Crystal  Symmetry  Case  Theory  Remark  Result
Cd₂Ge₃O₈  C2/m, monoclinic  +2.4% [100] uniaxial strain  r²SCAN  doubtful  orientationally averaged effective hole mass (harmonic average) 1.927 m_e
antimony(V) chloride  P2₁/c, monoclinic  at 4 gigapascals  r2SCAN+D4  -  orientationally averaged effective hole mass (harmonic average) 2.059 m_e
zinc metasilicate  R3c, rhombohedral  -  r²SCAN  -  orientationally averaged effective hole mass (harmonic average) 2.017 m_e
InGaS3  P61  at 3 GPa  PBEsol  doubtful: two programs disagree under PBEsol  orientationally averaged effective hole mass (harmonic average) 1.369 m_e
Ba₂CdO₃  I4/mmm, tetragonal  -  PBEsol  -  orientationally averaged effective hole mass (harmonic average) 0.967 m_e; G_Hill 29.82 GPa; isotropic Young's modulus in the Voigt–Reuss–Hill (VRH) scheme 77.53 GPa; elastic stiffness constant C11 109.2 GPa; elastic stiffness constant C12 49.79 GPa
Cd₈Mg₂S₆Se₃Te  Pm, monoclinic  at 4 gigapascals  PBEsol  -  orientationally averaged effective hole mass (harmonic average) 0.434 m_e
Hg₂MgTe₆Zn₃  C2, monoclinic  -  r²SCAN  -  orientationally averaged effective hole mass (harmonic average) 0.224 m_e
C₄Cl₄S₃  P1̄, triclinic  at 3 gigapascals  r2SCAN+D3(BJ)  -  orientationally averaged effective hole mass (harmonic average) 3.190 m_e
Al₄As₄HgS  R3m, rhombohedral  -  PBEsol  -  orientationally averaged effective hole mass (harmonic average) 0.220 m_e
InO₄ScZn  R3m, rhombohedral  (0001) in-plane biaxial strain of +2%, no out-of-plane cell relaxation  optB86b-vdW  -  orientationally averaged effective hole mass (harmonic average) 0.814 m_e
Al2GaPAs2  Imm2  -  rev-vdW-DF2  -  orientationally averaged effective hole mass (harmonic average) 0.239 m_e
MoNb₂O₈  Cmm2, orthorhombic  at 7.5 gigapascals  GLLB-SC  -  orientationally averaged effective hole mass (harmonic average) 2.486 m_e
Ag₂AlH₆Na  Fm3̄m, cubic  -  MS-B86bl  -  orientationally averaged effective hole mass (harmonic average) 0.949 m_e
C₂₀Cl₁₄N₄  P1̄, triclinic  at 3 gigapascals  r2SCAN+D3(BJ)  -  orientationally averaged effective hole mass (harmonic average) 3.498 m_e
C₆Cl₄Ru₂Se₆  C2/m, monoclinic  at 2 gigapascals  r2SCAN+rVV10  -  orientationally averaged effective hole mass (harmonic average) 1.272 m_e
2H-ScCuO2  P63/mmc  +0.75% uniaxial strain along [0001]  PBEsol  doubtful  orientationally averaged effective hole mass (harmonic average) 1.956 m_e
silver thioaluminate  P3m1, trigonal  strained +1.5% in shear between [11̄00] and [0001]  PBEsol  doubtful  orientationally averaged effective hole mass (harmonic average) 0.688 m_e
Al₇AsSb₆  I4̄m2, tetragonal  -  r²SCAN  -  orientationally averaged effective hole mass (harmonic average) 0.220 m_e
As₂CdCs₄  R3̄m, rhombohedral  -  BLYP+D3(BJ)  -  orientationally averaged effective hole mass (harmonic average) 1.170 m_e; G_Hill 5.58 GPa; isotropic Young's modulus in the Voigt–Reuss–Hill (VRH) scheme 14.87 GPa; elastic stiffness constant C11 23.96 GPa; elastic stiffness constant C12 11.10 GPa
Bi2O2S  Pnnm  +1.5% biaxial strain in the (100) plane, other dimensions held  PBEsol  -  orientationally averaged effective hole mass (harmonic average) 0.610 m_e; elastic strain energy 4.212 meV atom⁻¹; average in-plane stress (tensile positive) 2.793 GPa
C₃N₆Sc₂  R3̄c, rhombohedral  at 5 gigapascals  r²SCAN  -  orientationally averaged effective hole mass (harmonic average) 1.401 m_e
C₁₈H₁₀S₄  P1̄, triclinic  -  SCC-DFTB+LJ (tight binding)  doubtful  orientationally averaged effective hole mass (harmonic average) 7.045 m_e
As₂In₃P  I4̄m2, tetragonal  -  LMBJ  -  orientationally averaged effective hole mass (harmonic average) 0.156 m_e
Ni2Ti3O8  C2/m  -  r²SCAN  -  orientationally averaged effective hole mass (harmonic average) 1.180 m_e; maximum spin magnetic moment on a single atom 1.655 Bohr magnetons
C₈H₄As₂  P2₁/c, monoclinic  -  TASK  -  orientationally averaged effective hole mass (harmonic average) 2.052 m_e
C₆H₆AlIO₂  P1̄, triclinic  -  HSE06+D3  doubtful  orientationally averaged effective hole mass (harmonic average) 3.841 m_e
Bi₂GeO₅  Cmc2₁, orthorhombic  -2% equibiaxial strain in (100)  PBEsol  -  orientationally averaged effective hole mass (harmonic average) 1.831 m_e; elastic strain energy 4.610 meV atom⁻¹; average in-plane stress (tensile positive) -2.362 GPa
double perovskite Cs2NaScCl6  Fm-3m  -  PBEsol  doubtful  orientationally averaged effective hole mass (harmonic average) 1.660 m_e
AgAlInLiS₄  I4̄, tetragonal  -  r²SCAN  -  orientationally averaged effective hole mass (harmonic average) 1.577 m_e
C₄H₁₅B₁₁Br₆Ge  P1̄, triclinic  -  r2SCAN+rVV10  doubtful  orientationally averaged effective hole mass (harmonic average) 2.276 m_e
HgMgTe₅Zn₃  Imm2, orthorhombic  -  r²SCAN  -  orientationally averaged effective hole mass (harmonic average) 0.254 m_e
4H-GeC  P63mc  -1.5% uniaxial strain along [0001]  r²SCAN  -  orientationally averaged effective hole mass (harmonic average) 0.397 m_e; elastic strain energy 3.971 meV atom⁻¹; stress along the uniaxial loading direction (positive for tension) -7.192 GPa